DFT (r2SCAN) gives LaBiInS4Cl in Cm a hole conductivity effective mass (directional harmonic mean) of 1.207 m_0, a highest Γ-point phonon frequency of the simulation cell of 308.7 cm⁻¹ and a mixing energy relative to Bi$_{2}$InS$_{4}$Cl and La$_{2}$InS$_{4}$Cl in the C2/m structure of -15.35 meV/atom.